Computed values

According to r2SCAN+rVV10, the (010) surface of CdZn2Te3 (space group Cc) has an ionization potential of 5.42 eV.
According to r2SCAN+rVV10, a (001)-oriented surface of Ba2Ca2Sb2O (space group I4/mmm, no. 139) has an ionization potential of 2.76 eV.
At the r2SCAN+rVV10 level, a (210)-oriented surface of HgCd4S5 (space group I-4, no. 82) shows an ionization potential of 6.13 eV.
At the r2SCAN+rVV10 level, the (010) surface of HgZn2Te3 (space group Cc) shows an ionization potential of 5.30 eV.
According to r2SCAN meta-GGA, a (10-11)-oriented surface of CaAg2Te2 (space group P-3m1, no. 164) has an ionization potential of 4.78 eV.
At the r2SCAN meta-GGA level, a (101)-oriented surface of tetrasodium orthosilicate (space group P-1, no. 2) shows an ionization potential of 4.18 eV.
According to r2SCAN meta-GGA, a (111)-oriented surface of Zr3WN6 (space group Ia-3, no. 206) has an ionization potential of 5.34 eV.
At the r2SCAN meta-GGA level, a (20-1)-oriented surface of MnPt2Se6 (space group C2/m, no. 12) shows an ionization potential of 5.68 eV.
According to r2SCAN+rVV10, a (001)-oriented surface of KGe3As3 (space group Pnma, no. 62) has an ionization potential of 3.19 eV.
According to r2SCAN+rVV10, a (110)-oriented surface of InTeS (space group P21/c, no. 14) has an ionization potential of 5.05 eV.
At the r2SCAN meta-GGA level, a (11-1)-oriented surface of Li3Zn2SbO6 (space group C2/m, no. 12) shows an ionization potential of 6.35 eV.
At the r2SCAN+rVV10 level, the (100) surface of CdGeN2 (space group Pna21) shows an ionization potential of 5.41 eV.